[r2SCAN] Mo₃Cr₃Ge₂ (space group R32, #155): DOS near E_F (about ±0.2 eV) = 0.649 states/eV per atom
[r2SCAN] Pb₄PtS₂Se₃ (space group R3m, #160): DOS near E_F (about ±0.2 eV) = 0.359 states/eV per atom
[r2SCAN] Cd₃S₂Te (space group Immm, #71): DOS near E_F (about ±0.2 eV) = 0.101 states/eV per atom
[r2SCAN] HfNb₃Si₂Ge₂ (space group Pm, #6), +3.6% shear strain between [001] and [010]: DOS near E_F (about ±0.2 eV) = 0.518 states/eV per atom, energy difference ΔE with respect to the unstrained lattice = 8.213 meV per atom, shear stress τ = 4.493 GPa
[WC] NaRuFeP₂ (space group I4̄m2, #119): DOS near E_F (about ±0.2 eV) = 0.619 states/eV per atom
[rVV10] CaPdS₂O (space group Cmcm, #63): DOS near E_F (about ±0.2 eV) = 0.477 states/eV per atom
[HSE06] Nb₃Cr₂Mo₃ (space group Immm, #71): DOS near E_F (about ±0.2 eV) = 0.429 states/eV per atom
[r²SCAN+SOC] UV₂ (space group Fd3̄m, #227), +4.5% uniaxial strain along [001], other dimensions held: DOS near E_F (about ±0.2 eV) = 1.902 states/eV per atom, energy difference ΔE with respect to the unstrained lattice = 22.34 meV per atom, axial stress under uniaxial loading (tensile positive) = 9.228 GPa
[r2SCAN] RhPt₂Cu₄Ni (space group I4/mmm, #139), -1% biaxial strain in the (001) plane: DOS near E_F (about ±0.2 eV) = 1.257 states/eV per atom, energy difference ΔE with respect to the unstrained lattice = 1.253 meV per atom, average in-plane normal stress (+ tensile, − compressive) = -1.736 GPa
[r2SCAN] Hf3Ta3In2 (space group I4mm): DOS near E_F (about ±0.2 eV) = 0.656 states/eV per atom, isotropic shear modulus μ (Hill approximation) = 63.39 GPa, VRH-averaged elastic modulus E = 164.1 GPa, C11 = 248.1 GPa, C12 = 63.46 GPa, C13 = 103.2 GPa
[OFR2] GeBi₂Se₄ (space group R3̄m, #166), +1.6% biaxial strain in the (0001) plane: DOS near E_F (about ±0.2 eV) = 0.433 states/eV per atom
[TPSS] HfTiSiGe (space group P2₁/m, #11), +0.8% biaxial strain in the (001) plane: DOS near E_F (about ±0.2 eV) = 0.387 states/eV per atom
[SG4] CaHgSn (space group P6₃/mmc, #194), on the lattice of CaZnSn: DOS near E_F (about ±0.2 eV) = 0.293 states/eV per atom
[PBEsol] FePt₃ (space group I4/mmm, #139), +0.75% biaxial strain in the (001) plane: DOS near E_F (about ±0.2 eV) = 1.098 states/eV per atom, mean Fermi velocity ⟨v_F⟩ = 2.746 10⁵ m/s, spin polarization near the Fermi level = -5.15 %, largest atomic spin magnetic moment = 3.087 μ_B, orbital contribution to the magnetic moment of the most magnetic element = 0.091 μ_B, energy difference ΔE with respect to the unstrained lattice = 1.425 meV per atom [measured: unstrained FePt3 (Pm-3m): ordered moment = 3.3 μB (for Fe)]
[LDA] In₃B₂PAs₄ (space group Imm2, #44): DOS near E_F (about ±0.2 eV) = 0.049 states/eV per atom
[PBEsol] FeSi2 (space group P6/mmm): DOS near E_F (about ±0.2 eV) = 0.588 states/eV per atom, mean Fermi velocity ⟨v_F⟩ = 4.909 10⁵ m/s, spin polarization near the Fermi level = -20.96 %, largest atomic spin magnetic moment = 2.269 μ_B, energy relative to the Cmce phase = 750.0 meV per atom